- interstitial C near the interface of SiO2 on the polar faces of 4H-SiC, 2.1 Å into the amorphous SiO2 from interface 1, the Si face, (0001), of 4H-SiC against SiO2, bonded to 1 O at charge +2, bonded to 1 H + 1 O + 1 Si at charge -1: HISS (remark: one site in one model; one charge is only metastable; the defect moves or rebonds away from this site; the same calculation in HSE06 missed its lab check) ε(0/-1) − E_VBM, 4H-SiC 4.11 eV
- substitutional Si on the C site near the Al2O3/4H-SiC(0001) interface, 3.2 Å into the 4H-SiC from interface 2, the C face, (000-1), of 4H-SiC against Al2O3, at a site bonded to 4 Si: HISS (remark: one site in one model; a metastable level in HSE06; the same calculation in HSE06 missed its lab check) ε(0/-1) − E_VBM, 4H-SiC 3.42 eV, ε(-1/-2) − E_VBM, 4H-SiC 2.20 eV